With LAK on r2SCAN geometries, we obtain for a Ga atom (bonded to 4 O; 3.77 Å from the defect) at an O vacancy (charge 0; the missing O was bonded to 1 Ga and 3 Zn; nearest metals Zn at 1.2 Å, Ga at 1.4 Å, Zn at 3.0 Å, Zn at 3.2 Å and Ga at 3.2 Å) in amorphous In-Ga-Zn-O (In:Ga:Zn = 1:3:2) (remark: such values missed their lab check; a learned potential made the glass; includes a lasting rearrangement of the glass) a ⁷¹Ga NMR quadrupolar coupling parameter C_Q of -17.2 MHz.

With hybrid DFT (HSE06), we obtain for Al_Hf–V_O in baddeleyite-type hafnia (at the O site with 3 Hf neighbors (average distance 2.08 Å), spin moment 0 μB in the +1 charge state and 1 μB in the 0 charge state) (remark: the host also self-traps holes; such barriers missed their lab check, and real ones can be far lower) a classical thermal barrier for hole capture from the 1D configuration-coordinate model, starting charge state 0 of 2.36 eV and a Marcus hole-capture barrier, q = 0 of 2.10 eV.

Calculations on the etch step (*O)2SiF2 + HF(g) + NH3(g) → (*O)SiF3 + *OH + NH3(g) (HF breaking the Si-O back bond, with NH3 as the proton's relay; once the site has reacted with 1 HF) on amorphous SiO2 with 1.4 free OH per nm² (at the Si that starts bonded to F at 1.58, F at 1.58, O at 1.59 and O at 1.60 Å, whose 1.60 Å bond breaks, 1.45 nm² cell) with HSE06-D3(BJ)//r2SCAN+rVV10 (remark: not checked against measurements; one patch of a glass that a learned potential made; one site of one small amorphous model; the surface is metastable, as it has a lower form) yield a ΣE(isolated products) − ΣE(isolated reactants) of -0.33 eV, an overall reaction energy at the best site identified (reactants and products both separated) of -0.55 eV and an energy of the adsorbed products relative to the separated reactants of -1.00 eV.

With hybrid DFT (HSE06), we obtain for Ge on Al's site next to a vacancy of Al in wurtzite AlN [P63mc] (charge +1, spin 3/2, about Cs symmetry, nucleus: N with 1 Ge at 1.81 Å and 2 Al at 1.85 Å, 3.41 Å from the atom with the most spin) a ¹⁴N HFC principal value Aii (lowest in magnitude) of 3.50 MHz, an intermediate-magnitude principal value of the ¹⁴N hyperfine tensor of 3.64 MHz, a ¹⁴N HFC tensor principal value of greatest magnitude of 11.2 MHz and a core-polarization correction to the ¹⁴N Fermi-contact hyperfine coupling of -2.60 MHz.

Calculations on the gas-phase ion-pair formation e⁻ + YH(OEt)2 → YH(OEt)⁺ + OEt⁻ + e⁻ with CCSD(T)//ωB97X-D3(BJ) (remark: not checked against measurements) yield a thermochemical threshold Eth(0 K) of 9.08 eV.

Calculations on the reaction Si2H5* → SiH2* + SiH3* (decomposition of an adsorbed fragment; the group's SiH3 moves to a surface Ge atom that is bonded to its site, and its Si atom bonds to a surface Ge atom that is bonded to its site) at neighbouring atoms of two dimers in one row (Ge-Si2H5 and Ge-H) on (001)-(2×1) surface of Ge, clean away from the reaction site (surface cell area 2.56 nm²) with r2SCAN+rVV10 (remark: this method missed its lab check on barriers; a state with two lone dangling bonds may have a lower, spin-polarized form) yield a ΔE‡ of 0.51 eV and a reverse barrier of 0.50 eV.

With DD-RSH-CAM, we obtain for Te on As's site in Al8SbAs7 [F-43m] (an ordered alloy, on the 24g site with 4 Al neighbours at a mean 2.47 Å) a closest tellurium–aluminum distance, charge state +1 of 2.67 Å and a Δr(Te) from the lattice site, q = +1 of 0.01 Å.

With HSE06//r2SCAN+rVV10, we obtain for the removal of one surface atom as SiBr4(g) on 4H-SiC(11-20), originally bare, with an adsorbed HBr density of 7.5 nm⁻² (surface unit cell of 1.07 nm²) (remark: not checked against measurements; an upper bound) a ΔE_rem (minimum over sites found, any ligands supplied by the surface) of 7.75 eV.

With DD-PBE0 on HSE06 geometries, we obtain for Ca_Ga–Zn_Ga in beta-gallium(III) oxide (charge -1, spin 1/2, on the Ga site with 4 O at a mean 1.84 Å and the Ga site with 6 O at a mean 2.00 Å, about C1 symmetry, nucleus: Ca with 6 O at 2.18 to 2.32 Å, part of the defect, 2.24 Å from the atom with the most spin) (remark: the isotropic part lacks core polarization) an A_iso(⁴³Ca) of 3.01 MHz and an anisotropic ⁴³Ca hyperfine constant b (A∥ = a + 2b) of -0.18 MHz.

Calculations on the band of the symmetric B-Cl stretch of Cl bonded to B (mixed with the Si-B stretch of B bonded to two Cl and Si; the higher in wavenumber of 2 such; one mode per cell) at the reacting site after the step BCl3(g) → BCl2* + Cl* (at two bonded surface atoms (bare Si and bare Si)) on otherwise H-terminated Si(110) (1.3 nm² supercell) with r2SCAN+rVV10 (remark: the product may have lower forms) yield a ⟨d⟩ of the stretching bonds of 1.749 Å, a longitudinal interatomic force constant (Cartesian IFC) of the bond of 17.1 eV/Å² and a participation of the named motion in the band of 53 %.

With r2SCAN+rVV10, we obtain for the band of the rock of CH2 bonded to two Mo and N (mixed with the twist of CH2 bonded to two Mo and N; one mode per cell) at the reacting site after the step NMe2* → MeN=CH2* + H* (earlier: NMe2 is adsorbed alone) on bare Mo(110) (1.1 nm² cell) (remark: not checked against measurements; the product may have lower forms) an absolute IR intensity A per cell (E-field perpendicular to the surface) of 1.1 km/mol.

Calculations on PF* → F* + P* on Rh(100) with r2SCAN+rVV10//rev-vdW-DF2 (remark: not checked against measurements) yield a ΔE_rxn (species adsorbed separately) of 0.34 eV.